Calculated properties

CNC(CH3)NC/Ru(0001) by rev-vdW-DF2 → shortest C–Ru bond length between adsorbate and surface 2.03 Å, maximum C–N bond distance in the adsorbate 1.35 Å, r(C–C) within the adsorbate 1.49 Å, adsorbate C–H bond length 1.10 Å